With PET-MAD-S 1.6 (machine-learned potential), we obtain for the neutral W self-interstitial (W_i) in HfWRuC (P-6m2) (32-atom supercell, elemental reference states) a ΔEf of 1.84 eV.